Simulation summary

[DFT (PBEsol)] orthorhombic CaSn2Te3 (Immm) (remark: doubtful: it relaxed to a cell whose proportions differ from the given one's by over 8%): theoretical band gap = 0.55 eV
[optB86b-vdW] hexagonal LaCu2Sn3 (P6/mmm), constrained to the LaCu2Ga3 lattice: theoretical band gap = 0.00 eV
[HSE06 hybrid DFT] trigonal Ca3S2Te (P-3m1), -2.25% isotropic strain within the (0001) plane: theoretical band gap = 1.78 eV
[HSE06 hybrid DFT] tetragonal SnGeSi4 (I-4m2): theoretical band gap = 0.86 eV
[MS-PBEl] monoclinic PbSn2Te2Se (C2) (remark: doubtful: the gap is so narrow that the bands may be crossed or inverted): theoretical band gap = 0.13 eV
[DFT (PBEsol)] trigonal CdZn5S4Se2 (P3m1), +1.12% [11-20]/[1-100] shear strain: theoretical band gap = 0.74 eV
[DFT (PBEsol)] trigonal Y3AgZn2 (P-3m1): theoretical band gap = 0.00 eV
[DFT (PBEsol)] rock-salt gallium telluride (Fm-3m), -2% strain applied along the [111] axis: theoretical band gap = 0.00 eV; vs experiment: unstrained GaTe (layered, C2/m): band gap = 1.8 eV (0 K)